Calculated properties

Task: estimate the PBEsol result for Ni6Si2Ge (P-6, hexagonal) (at p = 10 GPa).
Answer: ρ_calc 8.463 g/cm³, mean nearest-neighbour (NN) spacing 2.307 Å, minimum distance from Ni to its nearest neighbors 2.267 Å and ΔV/V -4.692 %

Q: What does PBEsol give for HfGeSiN4 (Cm)?
A: The ρ_calc is 7.460 g/cm³, the mean nearest-neighbour (NN) spacing is 1.872 Å, the a is 10.33 Å, the unit-cell edge length b is 5.945 Å, the unit-cell parameter c is 5.871 Å and the cell angle beta (conventional cell) is 124.1 deg.

Q: What does PBEsol give for Nb2ZrSiO8 (Pmm2)?
A: The ρ_calc is 5.824 g/cm³, the mean nearest-neighbour (NN) spacing is 1.962 Å, the a is 3.420 Å, the unit-cell edge length b is 3.493 Å, the unit-cell parameter c is 10.34 Å and the mean distance d_avg of the 4 nearest atoms from the Si site is 1.918 Å.

Q: What does r2SCAN give for Mg2Cd3Hg3Te8 (P222)?
A: The ρ_calc is 5.961 g/cm³, the mean nearest-neighbour (NN) spacing is 2.814 Å, the a is 6.525 Å, the unit-cell edge length b is 6.553 Å, the unit-cell parameter c is 13.09 Å and the mean distance d_avg of the 4 nearest atoms from the Te site is 2.832 Å.

Q: What does PBE give for Ta2ZrSi6 (C222)?
A: The ρ_calc is 7.505 g/cm³, the mean nearest-neighbour (NN) spacing is 2.610 Å, the a is 4.888 Å, the unit-cell edge length b is 8.399 Å, the unit-cell parameter c is 6.700 Å and the mean distance d_avg of the 10 nearest atoms from the Zr site is 2.759 Å.

Q: What does PBE give for ZnMgO2 (R-3m, rhombohedral)?
A: The ρ_calc is 5.108 g/cm³, the mean nearest-neighbour (NN) spacing is 2.135 Å, the a is 3.042 Å and the mean distance d_avg of the 6 nearest atoms from the Zn site is 2.171 Å.

Q: What does PBEsol give for CuS (Cccm, orthorhombic)?
A: The ρ_calc is 4.567 g/cm³, the mean nearest-neighbour (NN) spacing is 2.265 Å, the a is 4.831 Å, the unit-cell edge length b is 4.854 Å, the unit-cell parameter c is 5.929 Å and the minimum Cu–neighbor distance d_min is 2.265 Å.
Experimentally, CuS (covellite, P63/mmc) has a density of 4.682 g/cm³ (X-ray).

Task: estimate the PBE result for ZrAl2PbO6 (R32, rhombohedral).
Answer: ρ_calc 6.891 g/cm³, mean nearest-neighbour (NN) spacing 1.992 Å, a 5.349 Å, unit-cell parameter c 13.08 Å and mean distance d_avg of the 3 nearest atoms from the Pb site 2.415 Å

Task: estimate the r2SCAN result for Bi2Ag3SbTe6 (P-3m1, trigonal).
Answer: ρ_calc 7.731 g/cm³, mean nearest-neighbour (NN) spacing 3.048 Å, a 4.398 Å, unit-cell parameter c 20.89 Å and mean distance d_avg of the 6 nearest atoms from the Te site 3.080 Å

Q: What does PBEsol give for WHfO4 (P4/mmm, tetragonal)?
A: The ρ_calc is 11.62 g/cm³, the mean nearest-neighbour (NN) spacing is 2.130 Å, the a is 3.538 Å, the unit-cell parameter c is 4.864 Å and the mean distance d_avg of the 4 nearest atoms from the W site is 2.122 Å.

Q: What does PBE give for Ni2PtFe (P2/m, monoclinic)?
A: The ρ_calc is 12.16 g/cm³, the mean nearest-neighbour (NN) spacing is 2.591 Å, the a is 4.456 Å, the unit-cell edge length b is 2.658 Å, the unit-cell parameter c is 4.496 Å and the cell angle beta (conventional cell) is 109.3 deg.

Q: What does PBEsol give for SnGaCo (I4mm, tetragonal)?
A: The ρ_calc is 8.148 g/cm³, the mean nearest-neighbour (NN) spacing is 2.544 Å, the a is 2.930 Å, the unit-cell parameter c is 11.74 Å and the mean distance d_avg of the 12 nearest atoms from the Co site is 2.706 Å.